First-principles data

YSc3GeBiTe2 [Pm] by PET-MAD-S 1.6 (machine-learned potential) → isotropic shear modulus μ (Hill approximation) 39.61 GPa, polycrystalline Young's modulus (Hill) 97.27 GPa, highest zone-center phonon frequency of the computed cell 235.6 cm^-1, energy of mixing ΔE_mix (reference states: Sc4GeBiTe2 and Y4GeBiTe2, both in space group P2/m) 14.34 meV/atom, Hill-averaged Poisson ratio 0.228, polycrystalline longitudinal sound velocity 4.310 km s⁻¹
orthorhombic Ge1 Hg1 Se1(100) [Pmn21, orthorhombic], 7.8 Å film by GGA-PBEsol → γ_surf 0.27 J/m^2
tetragonal Ag3 Ba1 Y2(110) [P4/mmm, tetragonal], 5.2 Å film by LDA → E_vac − EF 2.26 eV
hexagonal ordered Ba0.5Sr0.5Au2 [P6/mmm, hexagonal], neutral Sr-on-Ba antisite (Sr_Ba), 24-atom cell by WC → electronic density of states near the Fermi level (within about 0.4 eV) 0.341 states/eV per atom